First-principles data

SOGGA gives hexagonal Y3CoGaS7 in P6_3 (no spin) (remark: doubtful: it includes the strain energy of another functional's geometry) a relative energy (reference: run with ferromagnetic initial moments) of -244.5 meV per Co atom.
HISS predicts that rhombohedral SrMg2Au2Al2 in R-3m has an atomic volume of 22.5 A^3/atom.
r2SCAN meta-GGA gives trigonal ordered Sn0.5Si0.375Ge0.125 in P3m1 (+1.5% biaxial strain in the (0001) plane) a strain energy per atom of 5.358 meV atom⁻¹ and a ⟨σ∥⟩ (tension positive) of 2.096 GPa.
AM05 predicts that Hg2WMoN4 in P-6m2 has a formation energy of -0.24 eV atom⁻¹.
DFT (PBEsol) predicts that orthorhombic Ta3VCo2 in Fmm2 (+1.5% uniaxial strain along [001]) has a DOS near EF (about ±0.2 eV) of 0.914 states/eV per atom, a strain energy per atom of 1.996 meV atom⁻¹ and a uniaxial normal stress (compression negative) of 2.882 GPa.
HSE03 predicts that rhombohedral HfOI2 in R3m (at 0.5 GPa) has a calculated Eg^dir of 1.608 eV.
r2SCAN meta-GGA predicts that tetragonal Zr2Co2Sn in P4/mbm (+3% uniaxial strain along [001]) has an atomic volume of 16.9 A^3/atom.
LDA+U gives monoclinic CuCoP2O7 in C2 (at 16 GPa) (remark: doubtful) a net magnetization of 0.36 μ_B/atom.